Calculated properties

formula	system	functional	remark	result
CH3CHI on CH2CHCH2-precovered Rh(111) (3.0 CH2CHCH2/nm²)	1.01 nm² cell	rev-vdW-DF2	this method missed its lab check on clean surfaces; the layer rearranges into a higher form than its reference, and a lower one may exist; an adsorbed state may be short-lived	reaction energy to form it from the gases CH4, HI and H2 1.03 eV
SiH3SiH2 adsorbed on Si-terminated Mo3Si(110) precovered with 14.8 Si per nm²	1.35 nm² cell	RPBE//rev-vdW-DF2	the same calculation in rev-vdW-DF2 missed its lab check on clean surfaces; the layer has a lower arrangement that the search missed	ΔE_form (ref. SiH4(g) and H2(g)) 0.13 eV